DFT results

* MoO(C₂H₅)Cl₃* + H* -> MoOCl₃* + C₂H₆* on Mo (110): optB88-vdW//rev-vdW-DF2 (remark: this method puts whole depositions too far uphill) surface reaction energy ΔE, each adsorbate in its own cell -0.47 eV